First-principles data

When Ca2MgPt2In3 in Cm is calculated with r2SCAN meta-GGA, the stiffness coefficient c$_{44}$ is 56.3 GPa, the stiffness coefficient c$_{55}$ is 30.3 GPa, the stiffness coefficient c$_{66}$ is 30.3 GPa, the stiffness coefficient c$_{15}$ is 0.4 GPa, the stiffness coefficient c$_{25}$ is 1.9 GPa and the stiffness coefficient c$_{35}$ is 1.7 GPa.

We ran r2SCAN meta-GGA on Hf1 N1 Ti1 Zn1 in Cmcm, orthorhombic and found that its stiffness coefficient c$_{11}$ is 330 GPa, its stiffness coefficient c$_{12}$ is 103 GPa, its stiffness coefficient c$_{13}$ is 96.7 GPa, its stiffness coefficient c$_{22}$ is 264 GPa, its stiffness coefficient c$_{23}$ is 84.7 GPa and its stiffness coefficient c$_{33}$ is 374 GPa.

When TiCuGa in P63/mmc is calculated with r2SCAN meta-GGA, the stiffness coefficient c$_{11}$ is 273 GPa, the stiffness coefficient c$_{12}$ is 91.6 GPa, the stiffness coefficient c$_{13}$ is 78.5 GPa, the stiffness coefficient c$_{33}$ is 194 GPa and the stiffness coefficient c$_{44}$ is 81.5 GPa.

We ran r2SCAN meta-GGA on stranskiite (CuZn$_2$(AsO$_4$)$_2$) and found that its stiffness coefficient c$_{24}$ is 4.0 GPa, its stiffness coefficient c$_{25}$ is 12.9 GPa, its stiffness coefficient c$_{26}$ is -13.7 GPa, its stiffness coefficient c$_{34}$ is 7.2 GPa, its stiffness coefficient c$_{35}$ is 15.7 GPa and its stiffness coefficient c$_{36}$ is -10.9 GPa.

When C12H22N2O2S2 in P-1 is calculated with r²SCAN+rVV10, the stiffness coefficient c$_{44}$ is 6.2 GPa, the stiffness coefficient c$_{55}$ is 9.8 GPa, the stiffness coefficient c$_{66}$ is 5.4 GPa, the stiffness coefficient c$_{14}$ is -0.1 GPa, the stiffness coefficient c$_{15}$ is 0.3 GPa and the stiffness coefficient c$_{16}$ is -3.4 GPa.

When Ag3 S4 V1 in Pmn2$_1$, orthorhombic is calculated with r2SCAN meta-GGA, the stiffness coefficient c$_{11}$ is 63.0 GPa, the stiffness coefficient c$_{12}$ is 46.8 GPa, the stiffness coefficient c$_{13}$ is 53.5 GPa, the stiffness coefficient c$_{22}$ is 66.4 GPa, the stiffness coefficient c$_{23}$ is 54.7 GPa and the stiffness coefficient c$_{33}$ is 99.4 GPa.

When Y2Au3Ge in Pmm2 is calculated with r2SCAN meta-GGA, the stiffness coefficient c$_{44}$ is 43.9 GPa, the stiffness coefficient c$_{55}$ is 26.3 GPa and the stiffness coefficient c$_{66}$ is 39.6 GPa.

When Sr2EuRuO6 in P21/c is calculated with r2SCAN meta-GGA, the stiffness coefficient c$_{46}$ is 8.4 GPa.

We ran r²SCAN+rVV10 on Br4 K2 Rb1 Tl1 in P2/m, monoclinic and found that its stiffness coefficient c$_{11}$ is 28.5 GPa, its stiffness coefficient c$_{12}$ is 9.9 GPa, its stiffness coefficient c$_{13}$ is 15.8 GPa, its stiffness coefficient c$_{22}$ is 28.5 GPa, its stiffness coefficient c$_{23}$ is 15.7 GPa and its stiffness coefficient c$_{33}$ is 24.1 GPa.

When BaNiF4 in Cmc21 is calculated with r²SCAN+U, the stiffness coefficient c$_{44}$ is 21.0 GPa, the stiffness coefficient c$_{55}$ is 45.2 GPa and the stiffness coefficient c$_{66}$ is 29.2 GPa.

When Na3P3O6N3H3·H2O in C2 is calculated with r2SCAN meta-GGA, the stiffness coefficient c$_{11}$ is 76.1 GPa, the stiffness coefficient c$_{12}$ is 25.2 GPa, the stiffness coefficient c$_{13}$ is 21.5 GPa, the stiffness coefficient c$_{22}$ is 63.6 GPa, the stiffness coefficient c$_{23}$ is 25.3 GPa and the stiffness coefficient c$_{33}$ is 81.7 GPa.

When Bi1 Hf2 Sb1 Sc2 in I4mm, tetragonal is calculated with r2SCAN meta-GGA, the stiffness coefficient c$_{11}$ is 123 GPa, the stiffness coefficient c$_{12}$ is 74.3 GPa, the stiffness coefficient c$_{13}$ is 61.9 GPa, the stiffness coefficient c$_{33}$ is 165 GPa, the stiffness coefficient c$_{44}$ is 40.9 GPa and the stiffness coefficient c$_{66}$ is 66.3 GPa.